LAK predicts that a (100) slab of Pb$_{2}$Cd$_{2}$SnSe$_{5}$ (R$\bar{3}$m, #166) (10.7 Å film) has an electron affinity of 4.0 eV.
PET-MAD-S 1.6 (machine-learned potential) gives Na substituting for Cs in CsK2Au3Sb2 (R-3m) (1 in 4) a substitution energy of 0.8 eV.
r²SCAN predicts that a neutral B interstitial in Ti2PtSi2 (P4/mbm) (30-atom cell) has a largest shift of a host atom of 0.197 Å.
GGA-PBEsol predicts that a (10$\bar{1}$0) slab of Hf$_{6}$AuAs$_{2}$ (P$\bar{6}$2m, #189) (12.8 Å film) has a surface energy of 1.9 J/m².
GGA-PBEsol predicts that the (001) surface of YCrO3 (Pnma) (10.4 Å film) (remark: not the ground state) has a largest spin moment on one atom of 2.236 μB.
r²SCAN0 predicts that the $\mathrm{Mn_{Si}}$ defect in FeSi-type RuSi (P2$_{1}$3, #198) (1 in 16) has a net spin moment of the cell of 3 μB and a largest spin moment on one atom of 4.064 μB.
r²SCAN+rVV10 gives Pt7SbS8 (P1) (middle pair) an interaction energy of the pair (negative for attraction) of 0.551 eV.
HSE gives the (100) surface of alpha-TeO2 (P41212) (7.3 Å film) an electron affinity of 2.3 eV.
HSEsol predicts that a 2D sheet of PdSeICl (P$\bar{1}$, #2) (1 layer) has an electron affinity of 4.5 eV.
r²SCAN gives the $\mathrm{Ge_{Mo}}$[0] defect in WMoGeSi$_{3}$ (P4/mmm, #123) (48-atom cell) a mean outward shift of the defect site's first shell of neighbours of 0.075 Å and a largest shift of a host atom of 0.123 Å.
r²SCAN+rVV10 predicts that a 2D sheet of NiBi$_{2}$F$_{8}$ (C2/m, #12) (1 layer) (remark: not the ground state) has an ionization potential of 7.8 eV.
GGA-PBEsol predicts that HfWTi2O8 (Cmmm) has a volume of 11 Å³ per atom.
r²SCAN predicts that Cs2Pt3Te4 (Fmmm) has a lattice constant a of 7.035 Å, a lattice constant b of 12.19 Å and a lattice constant c of 14.57 Å.
r²SCAN gives the $\mathrm{V_{Al}}$[0] defect (9-fold site) in Ir$_{2}$Cu$_{3}$Al$_{3}$ (P3m1, #156) (32-atom cell, from the pure elements) a defect formation energy of 2.3 eV.
PBEsol+DMFT gives Al substituting for Fe (next to 8 Fe) in Fe6Co2PtNi (P4mm) (16.7% Al) a largest lasting moment of a d shell in the paramagnet of 2.490 μB and a largest instantaneous moment of a d shell of 2.739 μB.
GGA-PBEsol gives Sc$_{2}$NbZn (P4/mmm, #123) an elastic Debye temperature of 353.6 K.